| Crystal | Symmetry | System | Theory | Remark | Surface energy γ [J/m2] |
|---|---|---|---|---|---|
| VNb2S4 | P21/m | (20-1) slab | DFT-r2SCAN | - | 0.70 |
| Ni3Ga2GeSi3 | Pmmn | (101) surface, no spin | DFT-r2SCAN | - | 1.25 |
| Ti7GeO16 | Cm | (001) slab | DFT-r2SCAN | - | 0.71 |
| PbAs2O6 | P-31m | (11-22) surface | DFT-r2SCAN | - | 0.56 |
| Sc4Mg23 | F-43m | (100) surface | DFT-r2SCAN | - | 0.83 |
| Ga7MnGd8O24 | P21/c | (100) slab | DFT-r2SCAN | - | 1.44 |
| GaNi2Si3 | C2221 | (120) slab, treated as non-magnetic | DFT-r2SCAN | - | 1.43 |
| Zn2La2O2Te2Se | I-4m2 | (102) slab | DFT-r2SCAN | may be polar | 0.67 |
| Ag35La | P-6m2 | (0001) slab | DFT (LDA) | - | 1.05 |
| OsNdB4 | Pbam | (010) slab | DFT-r2SCAN | - | 2.45 |
| GaLaCaO4 | Pnma | (121) slab | DFT-r2SCAN | may be polar | 1.32 |
| alpha-zirconium monosilicide | - | (110) slab | DFT-r2SCAN | - | 1.84 |
| SnGe4O9 | C2 | (110) surface | DFT-r2SCAN | may be polar | 0.99 |
| Pt2NiZr3 | Cmcm | (100) slab, treated as non-magnetic | DFT-r2SCAN | - | 1.97 |
| Sn3Th3Ba2C | P63/mcm | (10-12) slab | DFT-r2SCAN | - | 0.63 |
| In3AsSe3 | Cm | (100) slab | r2SCAN+rVV10 | may be polar | 0.62 |
| WSnNaCs4O3F9 | R3m | (10-11) slab | DFT-r2SCAN | - | 0.31 |
| Pb2SrSbAs | R3m | (01-18) slab | r2SCAN+rVV10 | may be polar | 0.51 |
| Au2Ca5Sb | I4/mcm | (001) slab | DFT-r2SCAN | - | 0.57 |
| AgLu7Ge4O20 | P1 | (010) slab | DFT-r2SCAN | - | 1.04 |
| SnRu3Sc3YCs | I-4m2 | (001) slab | DFT-r2SCAN | - | 0.06 |
| Dy3Rh4Ge13 | Pm-3n | (111) surface | DFT-r2SCAN | - | 1.14 |
| ZnCd6Sb2Te4 | C2 | (001) slab | r2SCAN+rVV10 | - | 0.43 |
| ZrTaSi | I4/mmm | (001) surface | DFT-r2SCAN | - | 1.87 |